crystal	space group	system	theory	volume [Å³ per atom]
InBSbAs	Pmm2, #25	-	DFT (PBEsol)	22.6
InAlAs2	P3m1, #156	-2% biaxial strain in the (11-20) plane	r2SCAN meta-GGA	24.9
TiIn3C3	P6_3/mmc, #194	-	PET-OMat-S (machine-learned potential)	15.5
Al8P5Bi3	Amm2	-	HSE06 hybrid DFT	24.2